formula & symmetry & case & functional & conduction band minimum below the vacuum level [eV] \\
\hline
(010)-oriented Na3Ca2BiO6 surface & Fddd & O-terminated, with Na3Ca2BiO4 beneath, from the bulk band edges & HSE06 hybrid DFT & 2.6 \\
(101)-oriented chalcopyrite cadmium germanium arsenide surface & I-42d & terminated by half a layer of As, with Cd beneath, from the bulk band edges & HSE06 hybrid DFT & 4.2 \\
(11-1)-oriented Zn3Mn3O8 surface & C2/m & Zn-terminated, with 2 O beneath, from the bulk band edges & r2SCAN meta-GGA & 4.1 \\
(101)-oriented Ba8Bi4OF2 surface & I4/mmm & BaO-terminated, with Ba beneath, from the bulk band edges & HSE06 hybrid DFT & 1.4 \\
CaZnO2 & Pnma & (101) surface, ending in Zn over O, from the bulk band edges & r2SCAN meta-GGA & 1.9 \\
(101)-oriented Ba2SrIn2O6 surface & I4/mmm & InO-terminated, with O beneath, from the bulk band edges & r2SCAN meta-GGA & 3.0 \\
(001)-oriented Ag2F5 surface & P-1 & F-terminated, with F and 2 Ag beneath, from the bulk band edges & r2SCAN meta-GGA & 7.5 \\
(010)-oriented Ba3Zn6Si4TeO20 surface & C2/m & terminated by half a layer of O, with Ba3TeO4 beneath, from the bulk band edges & HSE06 hybrid DFT & 1.6 \\